Calculated properties

Crystal & Case & Method & Remark & Result \\
\hline
the gas-phase reaction C6H6 → cyclo[CCCHCHCHCH] + H2 & - & PBE0-D3(BJ) & not checked against measurements & enthalpy change for the reaction at 298 K 413.6 kJ/mol; Δ_rS(298 K, 1 bar) 145 J/(mol K) \\
gas-phase reaction Rh(Me-amd)3 + H2 → RhH(Me-amd)2 + HMe-amd & Me-amd: N,N'-dimethylacetamidinato & ωB97M(2)//PBE0-D3(BJ) & not checked against measurements & ΔH(298 K) of reaction 50.6 kJ/mol \\
gas-phase reaction SiCl3(OiPr) → SiHCl3 + Me2CO & - & PBE0-D3(BJ) & not checked against measurements & ΔH(298 K) of reaction 163.6 kJ/mol; entropy change of the reaction at 298 K and 1 bar 178 J/(mol K) \\
the gas-phase reaction Si(NMe2)3(OiPr) → Si(NMe2)3(OH) + propene & - & ωB97M-V//PBE0-D3(BJ) & not checked against measurements & ΔH(298 K) of reaction 67.5 kJ/mol; reaction Gibbs free energy at 298 K and 1 bar 10 kJ/mol; reaction Gibbs free energy at 500 K and 1 bar -31 kJ/mol; reaction Gibbs free energy at 700 K and 1 bar -72 kJ/mol \\